Simulation summary

Q: What does r²SCAN give for HgK<sub>4</sub>P<sub>2</sub> in R-3m?
A: The calculated E<sub>g</sub> (direct) is 1.437 eV.

Q: What does RPBE give for a two-dimensional structure of Hf<sub>3</sub>S<sub>5</sub>Se?
A: The directionally averaged hole effective mass (harmonic mean) is 0.266 m₀.

Task: estimate the revPBE result for MoSnCu<sub>2</sub>Se<sub>6</sub> in R3.
Answer: electronic density of states near the Fermi level (within about 0.2 eV) 0.443 states/eV per atom

Task: estimate the PET-OMAD-S (machine-learned potential) result for FeSeS in Pmn2<sub>1</sub> (+2.4% (100) biaxial strain, out-of-plane dimension fixed) (remark: without LO-TO splitting).
Answer: maximum zone-center phonon frequency (no LO-TO splitting) 360 cm-1

Task: estimate the PBE result for CrO<sub>2</sub> in Pnma (ferromagnetic (010) planes stacked antiferromagnetically).
Answer: maximum site-projected spin moment 1.778 Bohr magnetons

Q: What does PBEsol give for Au<sub>7</sub>Fe in I4/mmm (+1% uniaxial strain parallel to [110])?
A: The lattice constant a is 5.743 angstrom, the lattice parameter c is 8.038 angstrom, the mass density is 17.97 g/cm^3, the mean nearest-neighbor separation is 2.849 angstrom, the shortest Fe nearest-neighbour distance is 2.849 angstrom and the largest Fe–ligand distance in the first coordination shell is 2.871 angstrom.

Q: What does PBEsol give for NaCl-type NaI (+2.4% (110) biaxial strain, out-of-plane dimension fixed)?
A: The static k value is 8.4.
Measurements on unstrained NaI (NaCl structure, Fm-3m) find a static permittivity of 7.05 (200 K).

Q: What does LDA give for a two-dimensional structure of MoTe<sub>2</sub>?
A: The ionisation energy is 5.10 eV.

Task: estimate the PBE result for MgCdZn2O4 in Pm.
Answer: shortest Mg nearest-neighbour distance 1.964 angstrom and largest Mg–ligand distance in the first coordination shell 2.036 angstrom

Task: estimate the PBE+D3(BJ) result for ordered W<sub>0.25</sub>Mo<sub>0.75</sub>S<sub>2</sub> in P-6m2.
Answer: C13 10.85 GPa, C33 65.60 GPa, C44 21.24 GPa and Poisson's ratio (Hill) 0.205

Task: estimate the PBE result for PtTiSi<sub>2</sub> in Pmn2<sub>1</sub>.
Answer: lattice constant a 3.567 angstrom, b 5.518 angstrom, lattice parameter c 6.308 angstrom, mass density 7.999 g/cm^3, mean nearest-neighbor separation 2.528 angstrom and shortest Si nearest-neighbour distance 2.511 angstrom

Task: estimate the LDA result for CO2 in P3221.
Answer: calculated E<sub>gap</sub> 6.17 eV

Q: What does PBE give for ordered In<sub>0.5</sub>Ga<sub>0.5</sub>P<sub>0.5</sub>Sb<sub>0.5</sub> in R3m (-0.8% uniaxial strain parallel to [0001])?
A: The electronic density of states near the Fermi level (within about 0.2 eV) is 0.147 states/eV per atom.

Task: estimate the TPSS result for ordered In<sub>4</sub>Ge<sub>0.5</sub>Si<sub>0.5</sub>O<sub>8</sub> in P-1 (external pressure of 6 GPa) (remark: doubtful).
Answer: directionally averaged hole effective mass (harmonic mean) 5.031 m₀

Task: estimate the rSCAN result for Pd<sub>2</sub>IrTiSi<sub>4</sub> in Pm (remark: doubtful: it includes the strain energy of another functional's geometry).
Answer: ΔH<sub>f</sub> -0.42 eV/atom

Task: estimate the SCAN result for InS in Fm-3m (remark: doubtful: it includes the strain energy of another functional's geometry).
Answer: total-energy difference E − E_Pnnm 174.3 meV atom⁻¹